First-principles data

[r2SCAN on r2SCAN+rVV10 geometries] P-3m1 HfS2 doped with 6.2×10^20 cm^-3 Ta on Hf sites (4.17% substitution), bulk layered crystal, periodic neutral dopants, undoped r2SCAN+rVV10 lattice, site symmetry -3m, no SOC (remark: not checked against measurements; another form is close in energy, and other methods may prefer it; its carriers are neither clearly free nor bound; the conduction band edge is ill-defined): shift on doping of the lowest level into which the conduction band edge splits (majority spin) = -0.322 eV, spectral weight of the lowest level into which the conduction band edge splits (majority spin) = 17 %, shift on doping of the second-lowest level into which the conduction band edge splits (majority spin) = -0.123 eV, spectral weight of the second-lowest level into which the conduction band edge splits (majority spin) = 50 %, shift on doping of the third-lowest level into which the conduction band edge splits (majority spin) = 0.087 eV, spectral weight of the third-lowest level into which the conduction band edge splits (majority spin) = 25 %